DFT results

Calculations on hexagonal FeIr2Sb2 (space group P-6m2, no. 187) with DFT-PBE yield a heat of formation of 0.1 eV per atom. Calculations on rhombohedral NiIrZnGa (space group R3m, no. 160) with DFT-r2SCAN yield a heat of formation of -0.4 eV per atom.